Simulation summary

When YMo$_6$Se$_4$S$_4$ in P1 is calculated with r2SCAN, the electrons per atom (filled shells, Y 4d) is 1.7, the electrons per atom (filled shells, Mo 4d) is 5.2, the band centre from the Fermi level (filled shells, Mo 4d) is -2.52 eV, the electrons per atom (filled shells, Se 4p) is 4.4, the band centre from the Fermi level (filled shells, Se 4p) is -3.55 eV and the electrons per atom (filled shells, S 3p) is 4.5.

When DyTb2Rb3Te6 in C2/m is calculated with r2SCAN+rVV10, the electrons per atom (filled shells, Rb 4p) is 6.0, the band centre from the valence band top (filled shells, Rb 4p) is -11.20 eV, the electrons per atom (filled shells, Tb 5d) is 1.8, the electrons per atom (filled shells, Dy 5d) is 1.8, the electrons per atom (filled shells, Te 5s) is 1.7 and the band centre from the valence band top (filled shells, Te 5s) is -10.08 eV.

When C$_{17}$H$_{15}$NO$_4$ in P1 is calculated with r2SCAN+rVV10, the electrons per atom (filled shells, C 2p) is 2.8, the band centre from the valence band top (filled shells, C 2p) is -4.18 eV, the electrons per atom (filled shells, H 1s) is 0.7, the band centre from the valence band top (filled shells, H 1s) is -5.17 eV, the electrons per atom (filled shells, O 2p) is 4.5 and the band centre from the valence band top (filled shells, O 2p) is -3.27 eV.

We ran r2SCAN+rVV10 on C$_{11}$H$_{12}$CoN$_2$O$_4$ in P$\bar{1}$ and found that its electrons per atom (filled shells, C 2p) is 2.6, its band centre from the valence band top (filled shells, C 2p) is -5.75 eV, its electrons per atom (filled shells, O 2p) is 4.7 and its band centre from the valence band top (filled shells, O 2p) is -4.48 eV.

We ran r2SCAN+rVV10 on Rb$_4$AuCl$_3$ in Cmmm and found that its electrons per atom (filled shells, Rb 4p) is 6.0, its band centre from the valence band top (filled shells, Rb 4p) is -9.69 eV, its electrons per atom (filled shells, Au 5d) is 10, its band centre from the valence band top (filled shells, Au 5d) is -1.12 eV, its electrons per atom (filled shells, Cl 3p) is 5.8 and its band centre from the valence band top (filled shells, Cl 3p) is -1.82 eV.

When YGaTeO6 in P-31c is calculated with r2SCAN, the electrons per atom (filled shells, Te 5s) is 0.7, the band centre from the valence band top (filled shells, Te 5s) is -8.82 eV, the electrons per atom (filled shells, Te 5p) is 1.2, the band centre from the valence band top (filled shells, Te 5p) is -4.87 eV, the electrons per atom (filled shells, O 2p) is 5.0 and the band centre from the valence band top (filled shells, O 2p) is -2.02 eV.

When CuAu$_3$In in Pmmn is calculated with r2SCAN, the electrons per atom (filled shells, Cu 3d) is 9.8, the band centre from the Fermi level (filled shells, Cu 3d) is -2.27 eV, the electrons per atom (filled shells, Au 5d) is 9.7, the band centre from the Fermi level (filled shells, Au 5d) is -4.79 eV, the electrons per atom (filled shells, In 5s) is 1.3 and the band centre from the Fermi level (filled shells, In 5s) is -5.70 eV.

We ran r2SCAN on BaWO$_3$(SeO$_3$) in P2$_1$/c and found that its electrons per atom (filled shells, Ba 5p) is 5.9, its band centre from the valence band top (filled shells, Ba 5p) is -10.26 eV, its electrons per atom (filled shells, W 5d) is 3.2, its band centre from the valence band top (filled shells, W 5d) is -3.70 eV, its electrons per atom (filled shells, Se 4p) is 2.1 and its band centre from the valence band top (filled shells, Se 4p) is -4.74 eV.

We ran r2SCAN+rVV10 on Ag$_2$Te$_3$ in Immm and found that its electrons per atom (filled shells, Ag 4d) is 9.9, its band centre from the Fermi level (filled shells, Ag 4d) is -4.42 eV, its electrons per atom (filled shells, Te 5s) is 1.9, its band centre from the Fermi level (filled shells, Te 5s) is -11.45 eV, its electrons per atom (filled shells, Te 5p) is 4.3 and its band centre from the Fermi level (filled shells, Te 5p) is -3.06 eV.

When K$_3$CuSn$_4$ in Pmmn is calculated with r2SCAN, the electrons per atom (filled shells, K 3p) is 6.0, the band centre from the valence band top (filled shells, K 3p) is -14.92 eV, the electrons per atom (filled shells, Cu 3d) is 9.8, the band centre from the valence band top (filled shells, Cu 3d) is -2.42 eV, the electrons per atom (filled shells, Sn 5s) is 1.6 and the band centre from the valence band top (filled shells, Sn 5s) is -6.29 eV.

We ran r2SCAN on Y$_2$NiRh$_4$B$_4$ in Fmmm and found that its electrons per atom (filled shells, Y 4d) is 1.9, its band centre from the Fermi level (filled shells, Y 4d) is -3.25 eV, its electrons per atom (filled shells, Ni 3d) is 8.7, its band centre from the Fermi level (filled shells, Ni 3d) is -2.82 eV, its electrons per atom (filled shells, Rh 4d) is 8.1 and its band centre from the Fermi level (filled shells, Rh 4d) is -3.85 eV.

We ran r2SCAN on ScZrS$_3$ in P$\bar{6}$c2 and found that its electrons per atom (filled shells, Sc 3d) is 1.7, its electrons per atom (filled shells, Zr 4d) is 2.7, its electrons per atom (filled shells, S 3p) is 4.7 and its band centre from the Fermi level (filled shells, S 3p) is -4.09 eV.

We ran r2SCAN on Ag$_3$Zn$_4$Ga$_2$ in P3m1 and found that its electrons per atom (filled shells, Ga 4p) is 2.4 and its band centre from the Fermi level (filled shells, Ga 4p) is -4.07 eV.

When K$_2$CaAs$_2$O$_7$ in P2$_1$/c is calculated with r2SCAN, the electrons per atom (filled shells, K 3p) is 6.0, the band centre from the valence band top (filled shells, K 3p) is -11.09 eV, the electrons per atom (filled shells, As 4s) is 0.5, the band centre from the valence band top (filled shells, As 4s) is -7.77 eV, the electrons per atom (filled shells, As 4p) is 1.2 and the band centre from the valence band top (filled shells, As 4p) is -4.05 eV.

When Sc4SnC2Te in P-6m2 is calculated with r2SCAN, the electrons per atom (filled shells, Sc 3d) is 1.7, the electrons per atom (filled shells, Sn 5s) is 1.6, the band centre from the Fermi level (filled shells, Sn 5s) is -7.02 eV, the electrons per atom (filled shells, Sn 5p) is 2.9, the band centre from the Fermi level (filled shells, Sn 5p) is -2.17 eV and the electrons per atom (filled shells, C 2p) is 3.5.

We ran r2SCAN on Ag3Mg(AsO4)2 in P1 and found that its electrons per atom (filled shells, Ag 4d) is 9.7, its band centre from the valence band top (filled shells, Ag 4d) is -2.06 eV, its electrons per atom (filled shells, As 4s) is 0.5, its band centre from the valence band top (filled shells, As 4s) is -9.16 eV, its electrons per atom (filled shells, As 4p) is 1.2 and its band centre from the valence band top (filled shells, As 4p) is -5.48 eV.

We ran r2SCAN on KZnInF6 in P-31c and found that its electrons per atom (filled shells, K 3p) is 6.0, its band centre from the valence band top (filled shells, K 3p) is -9.47 eV, its electrons per atom (filled shells, Zn 3d) is 10, its band centre from the valence band top (filled shells, Zn 3d) is -2.45 eV, its electrons per atom (filled shells, In 5s) is 0.4 and its band centre from the valence band top (filled shells, In 5s) is -4.51 eV.

When GdCo12B6 in R-3m is calculated with r2SCAN, the electrons per atom (filled shells, Gd 5d) is 2.1, the band centre from the Fermi level (filled shells, Gd 5d) is -3.03 eV, the electrons per atom (filled shells, Gd 4f) is 7.0, the band centre from the Fermi level (filled shells, Gd 4f) is -5.17 eV, the electrons per atom (filled shells, Co 3d) is 7.8 and the band centre from the Fermi level (filled shells, Co 3d) is -2.33 eV.

When PtBiSb in P213 is calculated with r2SCAN, the electrons per atom (filled shells, Pt 5d) is 9.0, the band centre from the Fermi level (filled shells, Pt 5d) is -3.73 eV, the electrons per atom (filled shells, Bi 6s) is 1.8, the band centre from the Fermi level (filled shells, Bi 6s) is -11.03 eV, the electrons per atom (filled shells, Bi 6p) is 3.1 and the band centre from the Fermi level (filled shells, Bi 6p) is -3.10 eV.

We ran r2SCAN on Sc$_{11}$Co$_4$Al$_9$ in Cmmm and found that its electrons per atom (filled shells, Sc 3d) is 1.9, its band centre from the Fermi level (filled shells, Sc 3d) is -1.68 eV, its electrons per atom (filled shells, Co 3d) is 7.9, its band centre from the Fermi level (filled shells, Co 3d) is -1.70 eV, its electrons per atom (filled shells, Al 3p) is 2.5 and its band centre from the Fermi level (filled shells, Al 3p) is -2.40 eV.

When NdNbO4 in C2/c is calculated with r2SCAN, the electrons per atom (filled shells, Nd 5d) is 1.1, the band centre from the valence band top (filled shells, Nd 5d) is -2.71 eV, the electrons per atom (filled shells, Nb 4d) is 2.6, the band centre from the valence band top (filled shells, Nb 4d) is -3.24 eV, the electrons per atom (filled shells, O 2p) is 4.8 and the band centre from the valence band top (filled shells, O 2p) is -1.96 eV.

We ran r2SCAN on Sr$_2$Ag$_5$Sn$_3$ in Ibam and found that its electrons per atom (filled shells, Ag 4d) is 9.8, its band centre from the Fermi level (filled shells, Ag 4d) is -4.98 eV, its electrons per atom (filled shells, Sn 5s) is 1.6, its band centre from the Fermi level (filled shells, Sn 5s) is -7.36 eV, its electrons per atom (filled shells, Sn 5p) is 3.5 and its band centre from the Fermi level (filled shells, Sn 5p) is -2.31 eV.

We ran r2SCAN+rVV10 on RbTiTe$_2$ in C2/c and found that its electrons per atom (filled shells, Te 5p) is 4.7 and its band centre from the valence band top (filled shells, Te 5p) is -2.18 eV.

When Ti$_2$PtGe$_2$ in C2/m is calculated with r2SCAN, the electrons per atom (filled shells, Ti 3d) is 2.9, the band centre from the Fermi level (filled shells, Ti 3d) is -1.90 eV, the electrons per atom (filled shells, Pt 5d) is 8.9, the band centre from the Fermi level (filled shells, Pt 5d) is -4.61 eV, the electrons per atom (filled shells, Ge 4s) is 1.4 and the band centre from the Fermi level (filled shells, Ge 4s) is -9.69 eV.

We ran r2SCAN on La2Zn2In3 in Cmcm and found that its electrons per atom (filled shells, In 5s) is 1.2, its band centre from the Fermi level (filled shells, In 5s) is -5.68 eV, its electrons per atom (filled shells, In 5p) is 2.5 and its band centre from the Fermi level (filled shells, In 5p) is -1.95 eV.

When C$_4$H$_{12}$N$_2$O$_{10}$Se$_2$V$_2$ in P2$_1$/c is calculated with r2SCAN+rVV10, the electrons per atom (filled shells, C 2p) is 2.9, the band centre from the valence band top (filled shells, C 2p) is -5.06 eV, the electrons per atom (filled shells, O 2p) is 4.8, the band centre from the valence band top (filled shells, O 2p) is -2.31 eV, the electrons per atom (filled shells, Se 4p) is 2.1 and the band centre from the valence band top (filled shells, Se 4p) is -4.61 eV.

When La$_3$Pd$_6$Al$_2$ in Im$\bar{3}$m is calculated with r2SCAN, the electrons per atom (filled shells, La 5d) is 2.1, the band centre from the Fermi level (filled shells, La 5d) is -2.39 eV, the electrons per atom (filled shells, La 4f) is 0.2, the band centre from the Fermi level (filled shells, La 4f) is -2.37 eV, the electrons per atom (filled shells, Pd 4d) is 9.3 and the band centre from the Fermi level (filled shells, Pd 4d) is -3.38 eV.

When GdScSb in P4/nmm is calculated with r2SCAN+rVV10, the electrons per atom (filled shells, Gd 5d) is 2.3, the band centre from the Fermi level (filled shells, Gd 5d) is -2.15 eV, the electrons per atom (filled shells, Gd 4f) is 7.0, the band centre from the Fermi level (filled shells, Gd 4f) is -5.82 eV, the electrons per atom (filled shells, Sc 3d) is 2.0 and the band centre from the Fermi level (filled shells, Sc 3d) is -1.29 eV.

We ran r2SCAN on YRuGa in Pnma and found that its electrons per atom (filled shells, Y 4d) is 2.0, its band centre from the Fermi level (filled shells, Y 4d) is -2.28 eV, its electrons per atom (filled shells, Ru 4d) is 7.5, its band centre from the Fermi level (filled shells, Ru 4d) is -1.87 eV, its electrons per atom (filled shells, Ga 4s) is 1.1 and its band centre from the Fermi level (filled shells, Ga 4s) is -6.84 eV.

We ran r2SCAN on Na$_3$Tl(TeO$_3$)$_2$ in P$\bar{3}$ and found that its electrons per atom (filled shells, Te 5p) is 2.1, its band centre from the valence band top (filled shells, Te 5p) is -3.93 eV, its electrons per atom (filled shells, O 2p) is 5.0 and its band centre from the valence band top (filled shells, O 2p) is -2.02 eV.

We ran r2SCAN on La4NiAl in P21/m and found that its electrons per atom (filled shells, La 5d) is 2.3, its band centre from the Fermi level (filled shells, La 5d) is -1.41 eV, its electrons per atom (filled shells, La 4f) is 0.1, its band centre from the Fermi level (filled shells, La 4f) is -1.14 eV, its electrons per atom (filled shells, Ni 3d) is 8.8 and its band centre from the Fermi level (filled shells, Ni 3d) is -2.15 eV.

We ran r2SCAN on La$_2$NiIr$_3$Ga$_4$ in P$\bar{4}$m2 and found that its electrons per atom (filled shells, Ir 5d) is 8.1, its band centre from the Fermi level (filled shells, Ir 5d) is -2.73 eV, its electrons per atom (filled shells, Ga 4s) is 1.1, its band centre from the Fermi level (filled shells, Ga 4s) is -7.05 eV, its electrons per atom (filled shells, Ga 4p) is 2.1 and its band centre from the Fermi level (filled shells, Ga 4p) is -3.35 eV.